Calculated properties

With LDA, we obtain for CoNiSn (#156) a magnetic moment of 0.00 μB/atom.
Calculations on La2MnN2Cl2 (I4/mmm) with GGA-PBEsol (remark: doubtful) yield a magnetic moment of 0.44 μB/atom.
With GGA-PBEsol, we obtain for ordered W0.5Mo0.5Co (#65) (using the TaMoCo2 cell parameters) a magnetic moment of 0.00 μB/atom.
With GGA-PBE, we obtain for Zr6Co16Ge7 (#225) a magnetic moment of 0.00 μB/atom.
Calculations on SmCo2Al3 (#191) ((0001) biaxial strain, ε = +1.5%) with r²SCAN yield a magnetic moment of 1.12 μB/atom.
Calculations on MnNiSe2 (#164) (at a pressure of 2.5 GPa) with GGA-PBE yield a magnetic moment of 0.77 μB/atom.
Calculations on Mn6Cd2CN (#123) with GGA-PBE yield a magnetic moment of 1.82 μB/atom.
Calculations on BiRuLa2O6 (#146) (at a pressure of 2.5 GPa) with vdW-DF-C09 yield a magnetic moment of 0.10 μB/atom.
Calculations on Co6PtNi (#187) (-1% axial strain in the [11-20] direction) with BLYP yield a magnetic moment of 1.35 μB/atom.
With r²SCAN, we obtain for Co4FeSbO8 (#12) a magnetic moment of 0.36 μB/atom.
Calculations on L12 MnNi3 ((111) biaxial strain, ε = +0.5%) with GGA-PBEsol yield a magnetic moment of 1.14 μB/atom. In the lab, unstrained MnNi3 (Pm-3m) shows a saturation moment per atom of 1.015 μB (ordered, annealed 3 weeks at 470 C, extrapolated to infinite field and 0 K, specific magnetization).
Calculations on Cu5MnO4 (#41) with r²SCAN yield a magnetic moment of 0.40 μB/atom.